DFT results

According to r²SCAN, an In atom (bonded to 6 O; 3.87 Å from the defect) at an O vacancy holding one H (charge -1; as H on metal; the missing O was bonded to 4 In; nearest metals In at 1.9 Å, In at 1.9 Å, In at 2.2 Å, In at 2.7 Å and In at 3.9 Å) in amorphous indium gallium zinc oxide with an atomic ratio of In:Ga:Zn = 4:1:1 (remark: such values missed their lab check, which had only other elements; a learned potential made the glass; it may ionize in a larger cell; metals trap two of the electrons, and in HSE06 such forms are almost never as stable as charge +1) has a quadrupole coupling C_Q of ¹¹⁵In of -191 MHz and a field-gradient asymmetry η of 0.52.